ordered W0.5Mo0.5O3 (space group P4/mmm) by PET-OMAD-S (machine-learned potential) => Voigt–Reuss–Hill shear modulus 119.4 GPa, VRH-averaged elastic modulus E 304.1 GPa, C11 377.6 GPa, C12 250.0 GPa, C13 43.51 GPa, C33 586.5 GPa
rock-salt TiN (space group Fm-3m) by PET-OMat-S (machine-learned potential) => Voigt–Reuss–Hill shear modulus 153.3 GPa, VRH-averaged elastic modulus E 388.6 GPa, C11 531.1 GPa, C12 151.8 GPa, C44 133.0 GPa; vs measured: shear modulus = 173 GPa (Brillouin scattering), Young's modulus = 450 GPa (298 K), C11 = 631 GPa (cubic), C12 = 171 GPa (cubic), C44 = 170 GPa (cubic)
ordered Ta0.5Nb0.5Co3 (space group P4/mmm) by SevenNet-l3i5 (machine-learned potential) => Voigt–Reuss–Hill shear modulus 69.42 GPa, VRH-averaged elastic modulus E 189.4 GPa, C11 303.9 GPa, C12 194.2 GPa, C13 196.3 GPa, C33 305.0 GPa
YSc2InN4 (space group P2/m) by DFT (PBEsol) => Voigt–Reuss–Hill shear modulus 125.2 GPa, VRH-averaged elastic modulus E 308.1 GPa, ν_VRH 0.230, polycrystalline longitudinal sound velocity 7.785 km/s, S-wave velocity of the polycrystalline material 4.611 km/s